Ba2PtH6 (barium platinum hydride) (space group #64), (110) surface plane, 5.4 Å film | AM05 | VBM depth below vacuum 3.5 eV
CdIn intermetallic (space group #129) | PW91 | volume 25 Å3/atom